[hybrid DFT (HSE06)] alpha-Al2O3 (R-3c), C on Al's site, charge 0, spin 1/2, about C3 symmetry, nucleus: Al with 6 O at 1.83 to 2.12 Å, 3.17 Å from the atom with the most spin, mean of 3 alike (remark: the isotropic part lacks core polarization): isotropic ²⁷Al hyperfine coupling a = 13.7 MHz, axial ²⁷Al hyperfine coupling b (A∥ = a + 2b) = 1.45 MHz